Simulation summary

r2SCAN meta-GGA gives BaAg2SnGe (P4/nmm) a DOS at the Fermi level (SOC included) of 0.44 per eV per atom.
r2SCAN+rVV10 predicts that K2AgAlAs2 (Ibam) has an electron effective mass along [001] of 0.14 mₑ, an effective electron mass in the b direction of 0.17 mₑ and an electron effective mass along [100] of 0.20 mₑ.